At the PBEsol on HSE06 geometries level, Cd on Ga's site next to Zn on Ga's site in wurtzite GaN (space group P63mc) (charge 0, spin 1, about C1 symmetry, nucleus: N with 2 Ga at 1.91 to 1.93 Å, 1 Zn at 2.02 Å and 1 Cd at 2.17 Å, with the most spin) shows an a_iso(¹⁴N) of 6.16 MHz, a ¹⁴N anisotropic hyperfine constant b (A∥ = a + 2b) of 6.29 MHz, a ¹⁴N NQCC of 1.44 MHz and an atomic spin population (Voronoi partitioning) of 0.394 electrons.
At the HSE06 level, a beryllium dopant on an aluminum site next to a carbon dopant on a nitrogen site in wurtzite AlN (space group P6_3mc) (charge +1, spin 1/2, about Cs symmetry, nucleus: N with 1 C at 1.53 Å, 1 Be at 1.68 Å and 2 Al at 2.02 Å, 1.53 Å from the atom with the most spin) (remark: this charge is never the stable one) shows an a_iso(¹⁴N) of 2.81 MHz, a ¹⁴N anisotropic hyperfine constant b (A∥ = a + 2b) of 6.68 MHz, a ¹⁴N NQCC of 4.20 MHz, an asymmetry of the EFG tensor of 0.50, an atomic spin population (Voronoi partitioning) of 0.118 electrons and an integrated s spin density inside the atomic PAW sphere of 0.002 electrons.
According to r2SCAN on HSE06 geometries, a magnesium dopant on a silicon site next to a titanium dopant on a silicon site in beta-Si3N4 (space group P6_3/m) (charge -1, spin 1/2, about C1 symmetry, nucleus: N with 3 Si at 1.73 to 1.77 Å, 2.85 Å from the atom with the most spin) (remark: in a test radical the isotropic part was over 25% off the all-electron value) has an a_iso(¹⁴N) of 7.55 MHz and a ¹⁴N anisotropic hyperfine constant b (A∥ = a + 2b) of 5.23 MHz.
According to PBEsol on HSE06 geometries, a magnesium dopant on a boron site next to a vacant nitrogen site in BN (space group F-43m) (charge +1, spin 1/2, about C3v symmetry, nucleus: N with 4 B at 1.48 to 1.61 Å, 1.48 Å from the atom with the most spin, mean of 3 alike) has an a_iso(¹⁴N) of -0.34 MHz, a ¹⁴N anisotropic hyperfine constant b (A∥ = a + 2b) of 1.39 MHz, a ¹⁴N NQCC of -0.48 MHz and an atomic spin population (Voronoi partitioning) of 0.021 electrons.